First-principles data

GGA-PBEsol gives Er4GaS2 (Cmcm, No. 63) a resistivity at 300 K of a square wire 8 nm wide of 69.2 μΩ cm.
GGA-PBEsol predicts that Ca3Si4Sr (Pmm2, No. 25) has a resistivity at 300 K of a square wire 8 nm wide of 39.1 μΩ cm.
GGA-PBEsol gives ErNi4P2 (P4_2/mnm, No. 136) a resistivity at 300 K of a square wire 8 nm wide of 38.3 μΩ cm.
GGA-PBEsol predicts that N5Zr4 (C2/m, No. 12) has a resistivity at 300 K of a square wire 8 nm wide of 63.7 μΩ cm.
GGA-PBEsol predicts that SrCa2Zn2 (Cmmm) has a resistivity at 300 K of a square wire 8 nm wide of 23.5 μΩ cm.
GGA-PBEsol predicts that Sc4As3S (Cmmm) has a resistivity at 300 K of a square wire 8 nm wide of 30.0 μΩ cm.
GGA-PBEsol predicts that CoNbSi (Pnma, No. 62) has a resistivity at 300 K of a square wire 8 nm wide of 84.5 μΩ cm.
GGA-PBEsol predicts that C3Hf2Zr (P-3m1, No. 164) has a resistivity at 300 K of a square wire 8 nm wide of 50.9 μΩ cm.